Calculated properties

(0001) alpha-quartz GeO2 surface, 7.7-Å-thick slab; SevenNet-0 (machine-learned potential); surface energy: 0.80 J/m²
monoclinic Sn4GeSi7 (Pm, monoclinic), neutral silicon monovacancy (V_Si) (site 5 of 7), 24-atom supercell; PBEsol; mean outward shift of the defect site's first shell of neighbours: -0.375 Å; largest shift of a host atom: 0.524 Å
CuPt-ordered InGaAs2 (R3m), neutral As vacancy (next to 3 Ga and 1 In), 28-atom cell, from the pure elements; PBEsol+D3(BJ) (remark: doubtful: it includes the strain energy of another functional's geometry); defect formation energy: 3.10 eV
monoclinic ordered P2Se2.5S0.5 (Cm, monoclinic); r2SCAN+D4; volume: 22.4 Å³ per atom
Ge4S2SeTe (Pm); HSE06@PBE; calculated band gap: 0.94 eV
(110) tetragonal FeCoPtNi surface (P4mm, tetragonal), 3.7-Å-thick slab; LDA (remark: doubtful); surface energy: 2.67 J/m²
cubic NiAs2; LDA; density of states within about 0.4 eV of the Fermi level: 0.307 states/eV per atom
hexagonal ordered Ba0.5Sr0.5ZnGe (P-6m2, hexagonal), neutral native germanium interstitial (Ge_i), relative to the pure elements, supercell of 24 atoms; WC (remark: doubtful: it includes the strain energy of another functional's geometry); defect formation energy: 0.87 eV
(11-20) rhombohedral TaRu surface (R-3m, rhombohedral), 8.7-Å-thick slab; PBE (remark: doubtful: it includes the strain energy of another functional's geometry); surface energy: 2.20 J/m²
orthorhombic Ti2TaVO8 (Pmm2, orthorhombic); PBEsol; mean distance from Ta to its 5 nearest neighbours: 1.926 Å
trigonal Ge5Si (P-3m1, trigonal), indium-on-germanium substitution (In_Ge) (site 3 of 5), dopant: In, 10%; PBEsol (remark: doubtful); net spin moment of the cell: 0.102 μB; largest spin moment on one atom: 0.020 μB
Ta2WSi6, slab model of the (001) surface, film thickness ca. 13 Å, {0001} surface in the underlying hexagonal setting, V substitution at the outermost Ta positions; PBE; work function: 4.30 eV
Na2SO4-III, neutral sodium monovacancy (V_Na) (4-fold site), 28-atom supercell; PBEsol; mean outward shift of the defect site's first shell of neighbours: 0.055 Å; largest shift of a host atom: 0.123 Å
(100) orthorhombic ordered PtGe0.5Si0.5 surface (Pmn2_1, orthorhombic), 7.3-Å-thick slab; r²SCAN; mean distance to the nearest neighbour: 2.402 Å; distance between the film's outermost nuclei: 5.837 Å; shortest distance between two atoms: 2.339 Å
(11-20) rhombohedral AuInSe2 surface (R3m, rhombohedral), 6.5-Å-thick slab; PBEsol; electron affinity: 4.60 eV
trigonal ZrSi7C8 (P3m1, trigonal); PBE; energy of formation: -0.16 eV per atom
(11-20) trigonal ordered Mg0.25Zn0.75S0.5Te0.5 surface (P3m1, trigonal), 4.2-Å-thick slab; PBE; ionization potential: 5.76 eV
Hf2NbCN2 (P3m1), Mo substituting for Hf (next to 6 N), 1 in 8; r²SCAN; lattice constant a: 3.194 Å; lattice constant c: 7.770 Å; mean distance from the doped site to its 6 nearest neighbours: 2.295 Å; change in volume per atom: -0.745 %
monoclinic ordered Al0.625Ga0.375As0.5Sb0.5 (Pm, monoclinic); AM05 (remark: doubtful: the gap is so narrow that the bands may be crossed or inverted); calculated band gap: 0.08 eV
(110) rock-salt SrSe surface, 13.2-Å-thick slab; r²SCAN; mean distance to the nearest neighbour: 3.055 Å; distance between the film's outermost nuclei: 11.09 Å; shortest distance between two atoms: 3.006 Å
(010) orthorhombic GeSe2 surface (Fdd2, orthorhombic), 15.7-Å-thick slab; PBEsol; mean distance to the nearest neighbour: 2.381 Å; distance between the film's outermost nuclei: 14.65 Å; shortest distance between two atoms: 2.363 Å
awaruite (Ni3Fe), (111) surface plane, 6.0-Å-thick slab; PBEsol; surface energy: 2.40 J/m²
monoclinic ordered Hf0.125Ti0.875Si (Pm, monoclinic), aluminum-on-silicon substitution (Al_Si) (site 8 of 8), dopant: Al, 12.5%; r²SCAN; lattice constant a: 8.294 Å; lattice constant b: 3.660 Å; lattice constant c: 8.340 Å; mean distance from the doped site to its 9 nearest neighbours: 2.642 Å; change in volume per atom: 1.660 %
schiavinatoite (BNbO4), (110) surface plane, 4.4-Å-thick slab; PBE; electron affinity: 5.34 eV